Computed values

When ordered W0.5Mo0.5S2 (space group Pmmn) is calculated with HSE06+D3, the energy relative to the P-6m2 order with 0% unlike pairs is -3.368 meV/atom. We ran DFT-PBEsol on Cs2Zn2SbP (space group Pmmn) and found that its energy relative to the P-6m2 order with 0% unlike pairs is -39.69 meV/atom. When WMoSe4 (space group Pm) is calculated with Hartree-Fock (remark: doubtful: it includes the strain energy of another functional's geometry), the energy relative to the P-6m2 order with 0% unlike pairs is -4.531 meV/atom. We ran DFT-HSE06 on Cs2AgAuS2 (space group P-6m2) (P-6m2 order with 50% unlike pairs) (remark: doubtful: it includes the strain energy of another functional's geometry) and found that its energy relative to the P-6m2 order with 0% unlike pairs is -0.885 meV/atom. When K2AgAuS2 (space group Pmmn) is calculated with HSEsol+SOC (remark: doubtful: it includes the strain energy of another functional's geometry), the energy relative to the P-6m2 order with 0% unlike pairs is 1.065 meV/atom.